Simulation summary

At the rev-vdW-DF2 level, the H adatom on Co/Si-terminated CoSi(100) at an initial Si adatom coverage of 13.7 nm⁻² (1.17 nm² of surface per periodic cell) shows a closest H(ads)–Si(surf) contact of 1.50 Å.

At the r2SCAN+rVV10 level, atomic H adsorbed on Si0.5Ge0.5(100)-(2×1), with one H on each dimer atom (θ = 0.82 nm⁻²) (remark: one random arrangement of the alloy; a bond of the surface opens) shows a shortest bond length between an H atom of the adsorbate and an Si atom of the surface of 1.49 Å.

At the rev-vdW-DF2 level, atomic H adsorbed on Si-terminated C54-TiSi2(111) precovered with 18.4 Si per nm² (1.36 nm² cell) (remark: the surface itself rearranges; the layer rearranges into a lower form than its reference; an adsorbed state may be short-lived; the layer is metastable) shows a closest H(ads)–Si(surf) contact of 1.50 Å.